Calculated properties

Calculations on Ti_{Al} in zinc blende AlAs (net spin moment: 0 μB for charge +1, 1 μB for charge 0) with HSE06 + one-dimensional multiphonon theory (remark: other routes probably dominate; such values missed their lab check badly, and real capture can be far faster) yield a σp (direct multiphonon, 300 K, q = 0) of 2.2e-21 cm², a σp (direct multiphonon, 150 K, q = 0) of 2.5e-22 cm², a σp (direct multiphonon, 450 K, q = 0) of 1.2e-20 cm², a direct multiphonon hole capture coefficient at 300 K for the defect in charge state 0 of 2.7e-14 cm³/s and a thermal activation energy of σp near 300 K, hole capture by the defect in charge state 0 of 0.10 eV.
With DD-r²SCAN, we obtain for a vacancy of Si next to interstitial H in α-quartz SiO2 (space group P3221) (net spin 2 μB at charge +1 and 1 μB at charge 0) a configuration coordinate displacement ΔQ for the +1/0 transition of 8.32 amu^½ Å and a largest single-atom relaxation between charge states +1 and 0 of 1.17 Å.
Calculations on AlCl3* → AlCl2* + Cl* on Rh(100) with RPBE//rev-vdW-DF2 (remark: it probably has a faster way to split) yield a barrier height from the adsorbed reactant to the transition state of 0.06 eV and a transition-state energy referenced to the vapour-phase reactant of -1.14 eV.
With hybrid DFT (HSE06), we obtain for F on O's site in amorphous In-Ga-Zn oxide (In:Ga:Zn = 1:1:4) (at an O site originally bonded to Ga at 1.85 Å, Ga at 1.85 Å, Zn at 1.92 Å) (remark: a learned potential made the glass; not checked against measurements; one site in one model) a Fermi level, counted upwards from the conduction band minimum, at which the ion takes two electrons and parts into a neutral O vacancy and a distant ion (charge +1) of 0.67 eV.
With RPBE, we obtain for diffusion of the pair of substitutional Nb and a vacancy on Al sites along the Σ5 (310)[001] symmetric tilt grain boundary in CsCl-type IrAl (remark: not checked against measurements) an E_segr vs the same defect in bulk IrAl (<0 = bound) of -1.27 eV.
With r²SCAN with HSE06 band edges, we obtain for F on O's site in MgZnO2 (space group Pmc21) (an ordered alloy, on the 2a site with 2 Mg + 2 Zn neighbours at a mean 1.98 Å, with the pure elements as reservoirs) (remark: not checked against measurements) a formation energy (EF = Eg/2) of -1.42 eV and a favoured charge state with the Fermi energy at the middle of the band gap of 1 e.
Calculations on the S_{O}–W_{Hf} complex in monoclinic HfO2 (charge 0, spin 1, on the O site with 3 Hf at a mean 2.08 Å, about C1 symmetry, nucleus: Hf with 7 O at 2.04 to 2.26 Å, 3.35 Å from the atom with the most spin) with DD-PBE0 on HSE06 geometries (remark: hardly checked against measurements for such a metal; the isotropic part lacks core polarization) yield an isotropic component of the ¹⁷⁷Hf hyperfine tensor of 5.69 MHz and a dipolar ¹⁷⁷Hf hyperfine coupling constant T (A∥ = a_iso + 2T) of 0.24 MHz.
With DFT (r2SCAN), we obtain for W_{V} in AlCV2 (space group P63/mmc) (remark: not checked against measurements) a solution energy of W relative to bulk W and bulk V of 0.93 eV.
With harmonic transition-state theory on r²SCAN+rVV10//rev-vdW-DF2, we obtain for O3* → O2* + O* on Ru(0001) precovered with 5.9 Cl/nm² (supercell area of 1.02 nm²) (remark: the same calculation in rev-vdW-DF2 missed its lab check on clean surfaces' barriers; no saddle, as the path falls straight to the products) a log10 of the reverse rate coefficient in s⁻¹ per surface site at 300 °C, for unit coverages of the reacting species of -12.8 and a log10 γ (reaction probability per gas-phase collision with the surface, no blocking by the layer, 300 °C) of 0.0.
Calculations on HCHO* → HCO* + H* on Ir(100) with r²SCAN+rVV10//rev-vdW-DF2 (remark: the same calculation in rev-vdW-DF2 missed its lab check) yield a barrier height from the adsorbed reactant to the transition state of 0.00 eV and a transition-state energy referenced to the vapour-phase reactant of -1.83 eV.
Calculations on the reaction AlH3(N(CH3)3)(g) + 1/2 [NiCl2]2(g) → NiAl(s) + N(CH3)3(g) + 1/2 H2(g) + 2 HCl(g) with rev-vdW-DF2 (remark: this method missed its lab check, putting depositions too far uphill) yield a reaction energy (electronic) of -2.19 eV, a Gibbs free energy of reaction at 200 °C and 1 bar partial pressure of each gas of -3.26 eV, a Gibbs free energy of reaction at 300 °C and 1 bar partial pressure of each gas of -3.47 eV and a Gibbs free energy of reaction at 400 °C and 1 bar partial pressure of each gas of -3.68 eV.
With RPBE on r²SCAN geometries, we obtain for the recoil ejection of AlF from the surface of F-modified α-Al2O3(0001) (O → 2 F, 10.2 nm⁻², from the bare surface) (outward normal kick, whole AlF moiety with shared ligands, anchored by 1 Al-O, 3 Al-F and 1 F-Al bonds, Al 2.74 Å below the highest atom, 1.37 nm² cell, 0 K) (remark: not checked against measurements) an energy to remove a neutral AlF fragment to infinity without any relaxation of 11.74 eV.
With DFT (r2SCAN), we obtain for a Ge dangling bond (back-bonds to two Ge and one Si) near the interface of SiO2 on strain-relaxed Si0.25Ge0.75(001) (0.5 Å into the Si0.25Ge0.75 from interface 2, total charge 0, reaction: Ge• + NH3 → Ge-NH2 + H) (remark: one path at one site in one model; the bonds that change differ from those named; the released atom ends up bonded, not free; the reactants have a lower arrangement; not checked against measurements) an ETS − EIS of 0.97 eV and a reaction energy (negative = exothermic) of 0.56 eV.
Calculations on C_{i} in Si2Ti (space group Cmcm) with RPBE (remark: not checked against measurements) yield a formation energy relative to the most stable C site in the extreme Si-rich limit, where a native defect has zero formation energy of 0.52 eV.
Calculations on the reaction WOF4* → WOF3* + F* on Si-terminated tetragonal WSi2(112) precovered with 3.2 N(CH3)2 per nm² (supercell area of 1.24 nm²) with rev-vdW-DF2 (remark: this method missed its lab check on clean surfaces' barriers; DFT didn't follow the whole path) yield a barrier height from the adsorbed reactant to the transition state of 0.54 eV.
Calculations on C on S's site in 2H-WS2 (space group P63/mmc) (net spin 1 μB at charge -1 and 0 μB at charge -2) with hybrid DFT (HSE06) (remark: an unsure charge correction; such values missed their lab check) yield a reorganisation energy λ for q = -1, starting at the q = -2 equilibrium geometry of 0.11 eV, a Huang–Rhys factor on the q = -1 potential energy surface, starting from the q = -2 structure of 5.3, an energy of the effective phonon mode at charge -1, 1D configuration coordinate for the -1/-2 transition of 21 meV, a reorganisation energy λ for q = -2, starting at the q = -1 equilibrium geometry of 0.13 eV, a Huang–Rhys factor on the q = -2 potential energy surface, starting from the q = -1 structure of 5.6 and an energy of the effective phonon mode at charge -2, 1D configuration coordinate for the -1/-2 transition of 23 meV.
With r²SCAN ΔSCF on r²SCAN+rVV10 geometries, we obtain for a surface Ge atom (bonded to 3 Ge, and to F of the adsorbate; 0.1 Å below the adsorbate-free surface's top heavy atom) beside reacted F2 (split into HF (with H from the slab, with no bond to the surface) and F (on Ge)) on H–Ge(100)(2×1) with one Ge–H bond per dimer atom (adsorbed at a surface density of 0.78 × 10¹⁴ per cm²) (remark: a 3p hole stands in for the 3d one; other products may be lower) a Ge 3d5/2 core ionization energy (relative to the vacuum level of the surface with no adsorbate, calibrated using one experimental peak) of 34.46 eV, a binding energy offset of the germanium 3d5/2 photoemission peak from the substrate's own peak of 0.80 eV, an initial-state part of BE(Ge 3d5/2) − BE(substrate Ge 3d5/2) of 0.53 eV and a final-state contribution to the Ge 3d5/2 core-level shift relative to the substrate peak of 0.27 eV.
With hybrid DFT (HSE06), we obtain for the Ge_{La}–O_{i} complex in A-La2O3 (charge 0, spin 1/2, about C1 symmetry, nucleus: La with 8 O at 2.39 to 2.82 Å, 2.82 Å from the atom with the most spin, mean of 2 alike) (remark: this charge is never the stable one; the isotropic part lacks core polarization) a ¹³⁹La Fermi contact hyperfine coupling of -19.1 MHz and an anisotropic HF constant b of ¹³⁹La (defined by A∥ = a + 2b) of -1.48 MHz.
With LAK on r²SCAN geometries, we obtain for an O atom (bonded to 3 In at 2.10 to 2.23 Å) in amorphous mixed oxide of indium, gallium and zinc in the atomic proportions 3:2:1 (quenched sample no. 6, free of defects) (remark: such values missed their lab check; a learned potential made the glass) a NQCC C_Q for ¹⁷O of 5.34 MHz.
Calculations on the aqueous cleavage of the Si-N bond of Si(NH2)F2-N(SiH3)2 (a cluster model of silicon nitride) by HF2⁻ with NH4⁺ (3 further explicit waters, etchant at 1 mol/L, its parts already together, associative path) with LC-ωPBE-D3(BJ)/SMD//B3LYP-D4 (remark: this method missed its lab check; probably overstates the barrier, as another protonated group would leave first; ωB97M-V's Si-N barriers are far below those from measured etch rates) yield a Gibbs free energy barrier at 25 °C (largest rise from the reactants or any preceding minimum) of 46.6 kJ mol⁻¹ and a log10 of the pseudo-first-order Eyring rate constant per bond in s⁻¹ at 25 °C and 1 mol/L preassociated etchant of 4.6.
With optB88-vdW//rev-vdW-DF2, we obtain for the dissociation of adsorbed CH3CH(CH2)NCCH3 into adsorbed CH3C(CH2)NCCH3 and H on the Co/Si-terminated CoSi2(110) surface (remark: not checked against measurements; the surface itself rearranges) a ΔEr (each adsorbed species calculated separately) of 0.33 eV.
Calculations on gaseous CF3COOH (name: trifluoroacetic acid) with G0W0@ωB97X-D3(BJ)//ωB97X-D3(BJ) yield an IE of occupied level 1, numbered from the top with degenerate levels merged of 12.2 eV, an IE of occupied level 2, numbered from the top with degenerate levels merged of 13.4 eV, an IE of occupied level 3, numbered from the top with degenerate levels merged of 15.1 eV, an IE of occupied level 4, numbered from the top with degenerate levels merged of 15.8 eV, an IE of occupied level 5, numbered from the top with degenerate levels merged of 16.3 eV and an IE of occupied level 6, numbered from the top with degenerate levels merged of 16.9 eV.
With DFT (r2SCAN), we obtain for substitutional Ti on Si sites at the WSi2(110)/TiN(111) interface (tetragonal WSi2, N-terminated TiN) (Γ = 1/0.71 atoms/nm², 4:9 interface supercell, twisted by 0.2°, TiN lattice strained 1.2% and 0.4%) (remark: not checked against measurements; an idealized interface, with no sites tried inside the TiN; the solute relaxes over 1 Å off that site) a solute segregation energy to the energetically preferred site from a substitutional site in bulk WSi2 (negative if bound) of -2.57 eV.
With DD-PBE0 on HSE06 geometries, we obtain for the O_{P}–H_{i} complex in zinc blende GaP (space group F-43m) (charge +1, spin 1/2, about Cs symmetry, nucleus: Ga with 4 P at 2.36 Å, 3.74 Å from the atom with the most spin) (remark: this charge is never the stable one; the isotropic part lacks core polarization) a ⁶⁹Ga isotropic hyperfine coupling of 78.1 MHz and a Ga-69 dipolar hyperfine constant A_dip (A∥ = A_iso + 2A_dip) of 4.79 MHz.
With DFT (r2SCAN), we obtain for an unsaturated bond on a Si atom bonded to three other Si atoms, close to the interface of Al2O3 on Si(001) (0.5 Å into the Si from interface 2, the lower (001) face of Si against Al2O3, total charge +1, reaction: Si-H → bare Si + H in a nearby bond) (remark: one path at one site in one model; the same calculation in HSE06 missed its lab check) an activation energy for the reverse reaction, Ea,r of 0.65 eV.
With DFT (r2SCAN), we obtain for an O atom (bonded to 1 In and 2 Ga; 2.35 Å from the defect) at interstitial H (charge -1; as a hydroxyl; nearest metals In at 2.4 Å, Ga at 2.5 Å, Ga at 2.7 Å, In at 2.8 Å and In at 2.8 Å) in amorphous mixed oxide of indium, gallium and zinc in the atomic proportions 1:4:1 (remark: not checked against measurements; a learned potential made the glass; metals trap two of the electrons, and in HSE06 such forms are almost never as stable as charge +1; includes a lasting rearrangement of the glass; without the cell's charged background, about 0.2 eV higher per unit of positive charge; with the core hole its sign may differ) an O 1s binding energy shift in the initial-state approximation, relative to the O mean in the pristine film of 0.20 eV and an initial-state oxygen 1s core-electron binding energy minus that of the same atom without the defect of 0.23 eV.
Calculations on an ordinary near-interface As–As bond in Al2O3/GaAs(001) (As-terminated substrate) (1.5 Å into the GaAs from interface 2, the lower As-terminated (001) face of GaAs against Al2O3, total charge 0, reaction: among the atoms of As-As + H2, a step that breaks As-As, As-H, As-H, O-Al and Al-H and forms As-H, As-H and As-H) with RPBE (remark: one path at one site in one model; not checked against measurements) yield a reaction energy (negative = exothermic) of -0.26 eV.
Calculations on Zn-Si co-doped wurtzite GaN with 8.33% Zn and 8.33% Si on the cation sites ((0001) film biaxially strained by 0%, one Ga40Zn4Si4N48 SQS, P reversal in 48 f.u., lowest path found, path unconstrained) with HSE06 on r²SCAN+rVV10 geometries yield a theoretical E_gap (at the transition state) of 2.92 eV.
Calculations on the N_{O}–H_{i} complex in GaInO4Zn (space group P2/m) (cation-ordered structure, O site coordinated by 2 Ga + 2 Zn, average distance 2.03 Å, total magnetic moment 1 μB for q = +3 and 0 μB for q = +2, metastable configuration for q = +2) with DD-r²SCAN (remark: one charge is never the lowest (negative U); the pair isn't bound at some charges; such values missed their lab check) yield an emission bandwidth at 0 K for electron capture by a center of charge +3 of 0.52 eV.
With ωB97X-D3(BJ), we obtain for the homogeneous gas reaction CrO2Cl2 + SiCl3 → CrO2Cl + SiCl4 (abstraction route) a Cr–Cl interatomic distance for the bond that reacts in the first reactant of 2.11 Å, a Cr–Cl Mayer bond order in the first reactant (reacting bond) of 1.05 and an atomic charge of Cr in the first reactant from Hirshfeld population analysis of 0.70 e.
With HISS, we obtain for a substitutional fluorine impurity (F_O) in an amorphous oxide of Ga and Zn in the atomic ratio 5:1 (O site, originally CN = 3 with r(O–Ga) = 1.83, 1.84, 1.92 Å, EC − EF = 0, w.r.t. ½F2 and ½O2) (remark: a learned potential made the glass; not checked against measurements; one site in one model; includes a lasting rearrangement of the glass) a defect formation energy, q = +1 of 1.30 eV.
With RPBE ΔSCF on r²SCAN+rVV10 geometries, we obtain for a Zn atom (bonded to 3 Cu of the surface) of the adsorbed product of the step ZnEt* → Zn* + Et* (earlier: ZnEt2 dissociates at its bond to Et) on pristine copper (111) substrate (adsorbed at a surface density of 1.14 × 10¹⁴ per cm²) (remark: not checked against measurements; the product may have lower forms) a work-function-corrected Zn 2p3/2 core-level shift relative to Zn bonded to 2 C in gaseous ZnEt2 (adsorbate-free surface Φ added) of -2.16 eV.